- Ba2Pd(PO4)2 (space group C2/m), free carriers (electrons): HSE06 with spin–orbit coupling Seebeck coefficient S at T = 900 K and doping concentration 1e+18 cm⁻³ -765 μV/K, Seebeck coefficient S at T = 900 K and doping concentration 1e+19 cm⁻³ -567 μV/K, Seebeck coefficient S at T = 900 K and doping concentration 1e+20 cm⁻³ -367 μV/K, Seebeck coefficient S at T = 900 K and doping concentration 1e+21 cm⁻³ -160 μV/K
- BiScTeO6 (space group P-31c), holes: HSE06 with spin–orbit coupling Seebeck coefficient S at T = 900 K and doping concentration 1e+18 cm⁻³ 623 μV/K, Seebeck coefficient S at T = 900 K and doping concentration 1e+19 cm⁻³ 427 μV/K, Seebeck coefficient S at T = 900 K and doping concentration 1e+20 cm⁻³ 247 μV/K, Seebeck coefficient S at T = 900 K and doping concentration 1e+21 cm⁻³ 113 μV/K
- Cu2CdSnSe2S2 (space group Fmm2), free carriers (electrons): HSE06 with spin–orbit coupling Seebeck coefficient S at T = 900 K and doping concentration 1e+18 cm⁻³ -374 μV/K, Seebeck coefficient S at T = 900 K and doping concentration 1e+19 cm⁻³ -200 μV/K, Seebeck coefficient S at T = 900 K and doping concentration 1e+20 cm⁻³ -82 μV/K
- LuIrSi (space group Pnma), holes: r²SCAN with spin–orbit coupling (remark: The undoped crystal's own electrons and holes change the coefficient by 10 μV/K or more up to 10²¹ per cm³ at 300 K, up to 10²¹ at 600 K and up to 10²¹ at 900 K, and the second set's often at heavier doping and lower temperature too. Those values, of which some even have their sign reversed, hang on the overlap, and on giving electrons and holes the same relaxation time. HSE06 gives these bands no gap) Seebeck coefficient S at T = 900 K and doping concentration 1e+18 cm⁻³ -12 μV/K, Seebeck coefficient S at T = 900 K and doping concentration 1e+19 cm⁻³ -12 μV/K, Seebeck coefficient S at T = 900 K and doping concentration 1e+20 cm⁻³ -12 μV/K, Seebeck coefficient S at T = 900 K and doping concentration 1e+21 cm⁻³ -11 μV/K
- InAs, free carriers (electrons): HSE06 with spin–orbit coupling Seebeck coefficient S at T = 900 K and doping concentration 1e+18 cm⁻³ -162 μV/K, Seebeck coefficient S at T = 900 K and doping concentration 1e+19 cm⁻³ -94 μV/K
- Zr2TiNi2Pd2As4 (space group Pm), free carriers (electrons): HSE06 with spin–orbit coupling Seebeck coefficient S at T = 900 K and doping concentration 1e+18 cm⁻³ -2 μV/K, Seebeck coefficient S at T = 900 K and doping concentration 1e+19 cm⁻³ -2 μV/K, Seebeck coefficient S at T = 900 K and doping concentration 1e+20 cm⁻³ -10 μV/K, Seebeck coefficient S at T = 900 K and doping concentration 1e+21 cm⁻³ -57 μV/K
- Ga2TeS4 (space group I4/m), holes: r²SCAN with spin–orbit coupling Seebeck coefficient S at T = 900 K and doping concentration 1e+18 cm⁻³ 726 μV/K, Seebeck coefficient S at T = 900 K and doping concentration 1e+19 cm⁻³ 528 μV/K, Seebeck coefficient S at T = 900 K and doping concentration 1e+20 cm⁻³ 333 μV/K, Seebeck coefficient S at T = 900 K and doping concentration 1e+21 cm⁻³ 153 μV/K
- Sr5SeS4 (space group C2/m), free carriers (electrons): HSE06 with spin–orbit coupling Seebeck coefficient S at T = 900 K and doping concentration 1e+18 cm⁻³ -635 μV/K, Seebeck coefficient S at T = 900 K and doping concentration 1e+19 cm⁻³ -437 μV/K, Seebeck coefficient S at T = 900 K and doping concentration 1e+20 cm⁻³ -244 μV/K, Seebeck coefficient S at T = 900 K and doping concentration 1e+21 cm⁻³ -80 μV/K
- pseudobrookite Ga2TiO5, holes: HSE06 with spin–orbit coupling Seebeck coefficient S at T = 900 K and doping concentration 1e+18 cm⁻³ 795 μV/K, Seebeck coefficient S at T = 900 K and doping concentration 1e+19 cm⁻³ 597 μV/K, Seebeck coefficient S at T = 900 K and doping concentration 1e+20 cm⁻³ 399 μV/K, Seebeck coefficient S at T = 900 K and doping concentration 1e+21 cm⁻³ 209 μV/K
- Ca3Al2P4 (space group C2/c), free carriers (electrons): HSE06 with spin–orbit coupling Seebeck coefficient S at T = 900 K and doping concentration 1e+18 cm⁻³ -657 μV/K, Seebeck coefficient S at T = 900 K and doping concentration 1e+19 cm⁻³ -459 μV/K, Seebeck coefficient S at T = 900 K and doping concentration 1e+20 cm⁻³ -271 μV/K, Seebeck coefficient S at T = 900 K and doping concentration 1e+21 cm⁻³ -130 μV/K
- K4PbO4 (space group P-1), free carriers (electrons): r²SCAN with spin–orbit coupling Seebeck coefficient S at T = 900 K and doping concentration 1e+18 cm⁻³ -566 μV/K, Seebeck coefficient S at T = 900 K and doping concentration 1e+19 cm⁻³ -369 μV/K, Seebeck coefficient S at T = 900 K and doping concentration 1e+20 cm⁻³ -182 μV/K, Seebeck coefficient S at T = 900 K and doping concentration 1e+21 cm⁻³ -43 μV/K
- BaTaSbO6 (space group P-31c), holes: HSE06 with spin–orbit coupling Seebeck coefficient S at T = 900 K and doping concentration 1e+18 cm⁻³ 838 μV/K, Seebeck coefficient S at T = 900 K and doping concentration 1e+19 cm⁻³ 640 μV/K, Seebeck coefficient S at T = 900 K and doping concentration 1e+20 cm⁻³ 442 μV/K, Seebeck coefficient S at T = 900 K and doping concentration 1e+21 cm⁻³ 249 μV/K
- Ba2ZrGeO6 (space group Fm-3m), electrons: r²SCAN with spin–orbit coupling Seebeck coefficient S at T = 900 K and doping concentration 1e+18 cm⁻³ -736 μV/K, Seebeck coefficient S at T = 900 K and doping concentration 1e+19 cm⁻³ -538 μV/K, Seebeck coefficient S at T = 900 K and doping concentration 1e+20 cm⁻³ -344 μV/K, Seebeck coefficient S at T = 900 K and doping concentration 1e+21 cm⁻³ -176 μV/K
- Rb2U3O8(TeO3)2 (space group P-1), holes: r²SCAN with spin–orbit coupling Seebeck coefficient S at T = 900 K and doping concentration 1e+18 cm⁻³ 731 μV/K, Seebeck coefficient S at T = 900 K and doping concentration 1e+19 cm⁻³ 532 μV/K, Seebeck coefficient S at T = 900 K and doping concentration 1e+20 cm⁻³ 333 μV/K, Seebeck coefficient S at T = 900 K and doping concentration 1e+21 cm⁻³ 128 μV/K
- RbAu3Se2 (space group P-3m1), electrons: HSE06 with spin–orbit coupling Seebeck coefficient S at T = 900 K and doping concentration 1e+18 cm⁻³ -588 μV/K, Seebeck coefficient S at T = 900 K and doping concentration 1e+19 cm⁻³ -391 μV/K, Seebeck coefficient S at T = 900 K and doping concentration 1e+20 cm⁻³ -211 μV/K, Seebeck coefficient S at T = 900 K and doping concentration 1e+21 cm⁻³ -100 μV/K
- Ca(BF4)2 (space group C2/m), free carriers (electrons): r²SCAN with spin–orbit coupling Seebeck coefficient S at T = 900 K and doping concentration 1e+18 cm⁻³ -602 μV/K, Seebeck coefficient S at T = 900 K and doping concentration 1e+19 cm⁻³ -404 μV/K, Seebeck coefficient S at T = 900 K and doping concentration 1e+20 cm⁻³ -214 μV/K, Seebeck coefficient S at T = 900 K and doping concentration 1e+21 cm⁻³ -70 μV/K
- BeGeAsP (space group I212121), holes: HSE06 with spin–orbit coupling Seebeck coefficient S at T = 900 K and doping concentration 1e+18 cm⁻³ 629 μV/K, Seebeck coefficient S at T = 900 K and doping concentration 1e+19 cm⁻³ 433 μV/K, Seebeck coefficient S at T = 900 K and doping concentration 1e+20 cm⁻³ 247 μV/K, Seebeck coefficient S at T = 900 K and doping concentration 1e+21 cm⁻³ 101 μV/K
- Mg2GeO4 (space group Fd-3m), free carriers (electrons): r²SCAN with spin–orbit coupling Seebeck coefficient S at T = 900 K and doping concentration 1e+18 cm⁻³ -504 μV/K, Seebeck coefficient S at T = 900 K and doping concentration 1e+19 cm⁻³ -308 μV/K, Seebeck coefficient S at T = 900 K and doping concentration 1e+20 cm⁻³ -132 μV/K
- Cu2O (space group P21/m), free carriers (electrons): HSE06 with spin–orbit coupling Seebeck coefficient S at T = 900 K and doping concentration 1e+18 cm⁻³ -197 μV/K, Seebeck coefficient S at T = 900 K and doping concentration 1e+19 cm⁻³ -218 μV/K, Seebeck coefficient S at T = 900 K and doping concentration 1e+20 cm⁻³ -89 μV/K
- AgCd2AlO4 (space group I-42m), electrons: r²SCAN with spin–orbit coupling (remark: The undoped crystal's own electrons and holes change the coefficient by 10 μV/K or more up to 10¹⁸ per cm³ at 300 K, up to 10¹⁹ at 600 K and up to 10¹⁹ at 900 K, and the second set's often at heavier doping and lower temperature too. Those values hang on the gap, and on giving electrons and holes the same relaxation time. r2SCAN usually makes a gap too narrow. HSE06 gives these bands a gap of 1.34 eV) Seebeck coefficient S at T = 900 K and doping concentration 1e+18 cm⁻³ -124 μV/K, Seebeck coefficient S at T = 900 K and doping concentration 1e+19 cm⁻³ -129 μV/K, Seebeck coefficient S at T = 900 K and doping concentration 1e+20 cm⁻³ -101 μV/K
- BiInS2 (space group C2/m), free carriers (electrons): r²SCAN with spin–orbit coupling (remark: The undoped crystal's own electrons and holes change the coefficient by 10 μV/K or more up to 10²⁰ per cm³ at 300 K, up to 10²⁰ at 600 K and up to 10²¹ at 900 K, and the second set's often at heavier doping and lower temperature too. Those values, of which some even have their sign reversed, hang on the overlap, and on giving electrons and holes the same relaxation time. r2SCAN can close a real gap. HSE06 gives these bands no gap) Seebeck coefficient S at T = 900 K and doping concentration 1e+18 cm⁻³ 13 μV/K, Seebeck coefficient S at T = 900 K and doping concentration 1e+19 cm⁻³ 12 μV/K, Seebeck coefficient S at T = 900 K and doping concentration 1e+20 cm⁻³ 0 μV/K, Seebeck coefficient S at T = 900 K and doping concentration 1e+21 cm⁻³ -66 μV/K
- Ba2InO3F (space group P4/nmm), electrons: HSE06 with spin–orbit coupling Seebeck coefficient S at T = 900 K and doping concentration 1e+18 cm⁻³ -527 μV/K, Seebeck coefficient S at T = 900 K and doping concentration 1e+19 cm⁻³ -331 μV/K, Seebeck coefficient S at T = 900 K and doping concentration 1e+20 cm⁻³ -156 μV/K
- SrLu2O4 (space group Pnma), holes: r²SCAN with spin–orbit coupling Seebeck coefficient S at T = 900 K and doping concentration 1e+18 cm⁻³ 808 μV/K, Seebeck coefficient S at T = 900 K and doping concentration 1e+19 cm⁻³ 610 μV/K, Seebeck coefficient S at T = 900 K and doping concentration 1e+20 cm⁻³ 412 μV/K, Seebeck coefficient S at T = 900 K and doping concentration 1e+21 cm⁻³ 220 μV/K
- Sn2SeS3 (space group Pm), holes: r²SCAN with spin–orbit coupling (remark: The undoped crystal's own electrons and holes change the coefficient by 10 μV/K or more up to 10¹⁸ per cm³ at 900 K, and the second set's often at heavier doping and lower temperature too. Those values hang on the gap, and on giving electrons and holes the same relaxation time. r2SCAN usually makes a gap too narrow. HSE06 gives these bands a gap of 1.75 eV) Seebeck coefficient S at T = 900 K and doping concentration 1e+18 cm⁻³ 718 μV/K, Seebeck coefficient S at T = 900 K and doping concentration 1e+19 cm⁻³ 550 μV/K, Seebeck coefficient S at T = 900 K and doping concentration 1e+20 cm⁻³ 355 μV/K, Seebeck coefficient S at T = 900 K and doping concentration 1e+21 cm⁻³ 184 μV/K